BaMo3As3 in P63/m by r2SCAN+rVV10 => spin polarisation of the current, negative for the minority spin 0.0 %, root-mean-square Fermi velocity 2.15 10⁵ m/s, lowest plasma frequency of any direction 1.42 eV, resistivity times mean free path 33.7 10⁻¹⁶ Ω m², resistivity times mean free path, along the best axis 19.8 10⁻¹⁶ Ω m², resistivity times mean free path, along the worst axis 51.9 10⁻¹⁶ Ω m²
LuTiNbO6 in Cm by HSE06 (remark: without LO-TO splitting) => top optical phonon 838 cm⁻¹
CsK2As7P4 in P21/c by r2SCAN+rVV10 => volume 29.6 Å³ per atom
YScSn in Pnma by r2SCAN => energy of formation -0.75 eV per atom